Within the study of a defect (r2SCAN, against HSE06's band edges), B on O's site in antiperovskite Ca3SnO (Pm-3m) is found to have an energy of formation of the defect with the Fermi energy at the gap centre, in the growth limit that favours it of 2.85 eV.

The point defect Pdᵢ in sulphotsumoite (Bi₃Te₂S) was studied in the study of a defect (r2SCAN+rVV10, against HSE06's band edges), where its energy of formation of the defect with the Fermi energy at the gap centre, in the growth limit that favours it equals 0.88 eV and its interstitial E_f at EF = Eg/2 (elemental chemical potential) equals 0.22 eV.

Within the study of a defect (r2SCAN+rVV10, against HSE06's band edges, with one trapped carrier's self-interaction removed), the point defect Pᵢ in Au₃K₂CsSb₂ (R3̄m, no. 166) is found to have an energy of formation of the defect with the Fermi energy at the gap centre, in the growth limit that favours it of 1.71 eV and an interstitial E_f at EF = Eg/2 (elemental chemical potential) of 1.49 eV.

Interstitial Fe in ZrSn2O6 (P-31m) was studied in the study of a defect (r2SCAN, against HSE06's band edges), where its energy of formation of the defect with the Fermi energy at the gap centre, in the growth limit that favours it equals -0.07 eV and its interstitial E_f at EF = Eg/2 (elemental chemical potential) equals -0.16 eV.

Within the study of a defect (r2SCAN+rVV10, against HSE06's band edges), the point defect Ga_{Si} in CdAg₂SiSe₃S (Cm, no. 8) is found to have an energy of formation of the defect with the Fermi energy at the gap centre, in the growth limit that favours it of 0.12 eV.

Within the study of a defect (r2SCAN+rVV10, against HSE06's band edges), the point defect Oᵢ in Ga₂BaSb₂ (Pnma, no. 62) is found to have an energy of formation of the defect with the Fermi energy at the gap centre, in the growth limit that favours it of 0.88 eV and an interstitial E_f at EF = Eg/2 (elemental chemical potential) of -2.73 eV.

The point defect Ga_{Si} in tetragonal silicon disulfide (I4̄2d, no. 122) was studied in the study of a defect (r2SCAN, against HSE06's band edges, with one trapped carrier's self-interaction removed), where its energy of formation of the defect with the Fermi energy at the gap centre, in the growth limit that favours it equals 0.01 eV.

Within the study of a defect (r2SCAN+rVV10, against HSE06's band edges), the point defect Cuᵢ in SnMgAsP (I2₁2₁2₁, no. 24) is found to have an energy of formation of the defect with the Fermi energy at the gap centre, in the growth limit that favours it of 1.02 eV and an interstitial E_f at EF = Eg/2 (elemental chemical potential) of 0.85 eV.

Within the study of a defect (r2SCAN, against HSE06's band edges), the point defect Cu_{Cd} in Cd₄OS₃ (Pmn2₁, no. 31) is found to have an energy of formation of the defect with the Fermi energy at the gap centre, in the growth limit that favours it of 1.05 eV.

The point defect Beᵢ in In₂Cu₂Te₃S (C2, no. 5) was studied in the study of a defect (r2SCAN+rVV10, against HSE06's band edges), where its energy of formation of the defect with the Fermi energy at the gap centre, in the growth limit that favours it equals 3.08 eV and its interstitial E_f at EF = Eg/2 (elemental chemical potential) equals 1.66 eV.

Within the study of a defect (r2SCAN, against HSE06's band edges), the point defect In_{Ta} in weberite-type TaLa₃O₇ is found to have an energy of formation of the defect with the Fermi energy at the gap centre, in the growth limit that favours it of -0.69 eV.

Within the study of a defect (r2SCAN, against HSE06's band edges), the point defect Be_{B} in magnesium heptaboride (MgB₇) (Imma, no. 74) is found to have an energy of formation of the defect with the Fermi energy at the gap centre, in the growth limit that favours it of 1.37 eV.

The point defect Ge_{S} in SnCdAg₂Se₂S₂ (C2, no. 5) was studied in the study of a defect (r2SCAN+rVV10, against HSE06's band edges), where its energy of formation of the defect with the Fermi energy at the gap centre, in the growth limit that favours it equals 2.65 eV.

Within the study of a defect (r2SCAN+rVV10, against HSE06's band edges, with one trapped carrier's self-interaction removed), the point defect P_{Te} in zinc-blende magnesium telluride is found to have an energy of formation of the defect with the Fermi energy at the gap centre, in the growth limit that favours it of 0.71 eV.

Within the study of a defect (r2SCAN+rVV10, against HSE06's band edges), interstitial H in Ag2CdGeTe3Se (Cm) is found to have an energy of formation of the defect with the Fermi energy at the gap centre, in the growth limit that favours it of 1.48 eV.

Within the study of a defect (r2SCAN, against HSE06's band edges, with one trapped carrier's self-interaction removed), the point defect Sr_{La} in La₂O₄ (C2/m, no. 12) is found to have an energy of formation of the defect with the Fermi energy at the gap centre, in the growth limit that favours it of -0.87 eV and a mid-gap defect formation energy minimised over sites and allowed chemical potentials of -0.87 eV.

Within the study of a defect (r2SCAN+rVV10, against HSE06's band edges), the point defect Li_{Ge} in Ge₂As₂Se₅ (P3̄m1, no. 164) is found to have an energy of formation of the defect with the Fermi energy at the gap centre, in the growth limit that favours it of -0.74 eV and a mid-gap defect formation energy minimised over sites and allowed chemical potentials of -0.74 eV.

Within the study of a defect (r2SCAN, against HSE06's band edges), the point defect In_{Ge} in CdAg₂GeS₄ (Pna2₁, no. 33) is found to have an energy of formation of the defect with the Fermi energy at the gap centre, in the growth limit that favours it of 0.57 eV.

Sb on Se's site in Mg4ZnSe5 (R3m) was studied in the study of a defect (r2SCAN+rVV10, against HSE06's band edges), where its energy of formation of the defect with the Fermi energy at the gap centre, in the growth limit that favours it equals 2.00 eV.

Within the study of a defect (r2SCAN, against HSE06's band edges), the point defect Gaᵢ in gamma-magnesium orthogermanate is found to have an energy of formation of the defect with the Fermi energy at the gap centre, in the growth limit that favours it of 4.09 eV and an interstitial E_f at EF = Eg/2 (elemental chemical potential) of 3.25 eV.

Within the study of a defect (r2SCAN, against HSE06's band edges), the point defect P_{S} in Ga₂SiS (I4̄2d, no. 122) is found to have an energy of formation of the defect with the Fermi energy at the gap centre, in the growth limit that favours it of 0.12 eV.

The point defect Co_{Al} in AlZnPSe (R3m, no. 160) was studied in the study of a defect (r2SCAN, against HSE06's band edges), where its energy of formation of the defect with the Fermi energy at the gap centre, in the growth limit that favours it equals 1.51 eV.

The point defect Niᵢ in Al₃LaO₆ (C2/c, no. 15) was studied in the study of a defect (r2SCAN, against HSE06's band edges), where its energy of formation of the defect with the Fermi energy at the gap centre, in the growth limit that favours it equals 1.58 eV and its interstitial E_f at EF = Eg/2 (elemental chemical potential) equals 1.58 eV.

Within the study of a defect (r2SCAN, against HSE06's band edges), the point defect Agᵢ in Sn₃BaO₄ (P6̄2c, no. 190) is found to have an energy of formation of the defect with the Fermi energy at the gap centre, in the growth limit that favours it of 1.28 eV and an interstitial E_f at EF = Eg/2 (elemental chemical potential) of 1.28 eV.

Within the study of a defect (r2SCAN+rVV10, against HSE06's band edges), the point defect Ge_{As} in As₁₆S₁₇ (P1, no. 1) is found to have an energy of formation of the defect with the Fermi energy at the gap centre, in the growth limit that favours it of 0.68 eV.

The point defect Pt_{Ga} in Ga₇BN₈ (Cm, no. 8) was studied in the study of a defect (r2SCAN, against HSE06's band edges), where its energy of formation of the defect with the Fermi energy at the gap centre, in the growth limit that favours it equals 6.03 eV.

Within the study of a defect (r2SCAN+rVV10, against HSE06's band edges), the point defect Clᵢ in titanium disulfide (TiS₂) (R3̄m, no. 166) is found to have an energy of formation of the defect with the Fermi energy at the gap centre, in the growth limit that favours it of 1.78 eV and an interstitial E_f at EF = Eg/2 (elemental chemical potential) of 0.43 eV.

Within the study of a defect (r2SCAN, against HSE06's band edges), the point defect Ti_{In} in ZB indium phosphide is found to have an energy of formation of the defect with the Fermi energy at the gap centre, in the growth limit that favours it of 1.57 eV.

Within the study of a defect (r2SCAN+rVV10, against HSE06's band edges), the point defect Hᵢ in As₂Te₂Se (R3̄m, no. 166) is found to have an energy of formation of the defect with the Fermi energy at the gap centre, in the growth limit that favours it of 1.53 eV.

Within the study of a defect (r2SCAN+rVV10, against HSE06's band edges), S on Cl's site in Tl2Mg3Cl8 (C2/m) is found to have an energy of formation of the defect with the Fermi energy at the gap centre, in the growth limit that favours it of 0.58 eV.

The point defect Ge_{Se} in Zn₃TeSe₂ (Cc, no. 9) was studied in the study of a defect (r2SCAN+rVV10, against HSE06's band edges, with one trapped carrier's self-interaction removed), where its energy of formation of the defect with the Fermi energy at the gap centre, in the growth limit that favours it equals 1.92 eV and its mid-gap defect formation energy minimised over sites and allowed chemical potentials equals 1.92 eV.

Within the study of a defect (r2SCAN, against HSE06's band edges, with one trapped carrier's self-interaction removed), the point defect Mg_{Sc} in ScY₃O₆ (Ia3̄, no. 206) is found to have an energy of formation of the defect with the Fermi energy at the gap centre, in the growth limit that favours it of 0.40 eV.